Simulation summary

Cr at the (10-12)[1-210] symmetric tilt grain boundary in hcp Ru, most stable site, one solute atom per 0.69 nm² | r²SCAN | distance from the Cr solute to the nearest Ru atom: 2.48 Å | Bader charge on the Cr solute atom: 0.81 e | m_Hirshfeld of the Cr solute: 1.06 μB | Voronoi volume of the Cr solute: 12.5 Å^3